Task: estimate the r2SCAN+rVV10 result for La5 P1 Se4 (I4/mmm, #139).
Answer: CIELAB lightness 48, a* value -3, color parameter b* -4 and chroma (C*ab) 5

Q: What does DFT-r2SCAN give for La2RuAu (P2/m)?
A: The CIELAB lightness is 80, the a* value is 1, the color parameter b* is 3 and the chroma (C*ab) is 3.

Q: What does r2SCAN+rVV10 give for Cu2ScTe3 (P21/m)?
A: The CIELAB lightness is 62, the a* value is -1, the color parameter b* is -6 and the chroma (C*ab) is 6.

Q: What does DFT-r2SCAN give for Al2 Au2 Sr1 (I4/mmm, #139)?
A: The CIELAB lightness is 89, the a* value is -3, the color parameter b* is 7 and the chroma (C*ab) is 8.

Task: estimate the DFT-r2SCAN result for Mg1 Ni2 Ti2 (P4/mbm, #127).
Answer: CIELAB lightness 80, a* value -2, color parameter b* 3 and chroma (C*ab) 3

Task: estimate the DFT-r2SCAN result for MgNiGa2 (Cmcm).
Answer: CIELAB lightness 78, a* value 1, color parameter b* 0.00 and chroma (C*ab) 1

Task: estimate the DFT-r2SCAN result for Ir1 Rh5 Zr4 (C2/m, #12).
Answer: CIELAB lightness 77, a* value 2, color parameter b* 2 and chroma (C*ab) 3

Q: What does DFT-r2SCAN give for B2 Nb1 Ru5 Sc2 (P4/mbm, #127)?
A: The CIELAB lightness is 77, the a* value is -2, the color parameter b* is -2 and the chroma (C*ab) is 3.

Task: estimate the DFT-r2SCAN result for Cr2B3 (Cmcm).
Answer: CIELAB lightness 78, a* value 1, color parameter b* 3 and chroma (C*ab) 4

Q: What does DFT-r2SCAN give for Ti3SiC (Cmcm)?
A: The CIELAB lightness is 74, the a* value is 0.00, the color parameter b* is -1 and the chroma (C*ab) is 1.

Task: estimate the DFT-r2SCAN result for Th6Mn23-type Yb6Fe23.
Answer: CIELAB lightness 77, a* value 2, color parameter b* -1 and chroma (C*ab) 2

Task: estimate the DFT-r2SCAN result for Ba3In2Sn7 (R-3m).
Answer: CIELAB lightness 85, a* value 1, color parameter b* 3 and chroma (C*ab) 3